Calculated properties

Task: estimate the LAK on r2SCAN geometries result for an O atom (bonded to 1 Ga and 2 Zn; 3.13 Å from the defect) at an O vacancy (charge 0; the missing O was bonded to 1 In, 1 Ga and 1 Zn; nearest metals In at 1.4 Å, Ga at 1.4 Å, Zn at 2.6 Å, Zn at 3.4 Å and Zn at 3.5 Å) in a-InGaZnO4 at a low density of 5.24 g/cm³ (remark: such values missed their lab check; a learned potential made the glass).
Answer: ¹⁷O quadrupole coupling C_Q (eQV_zz/h) 4.35 MHz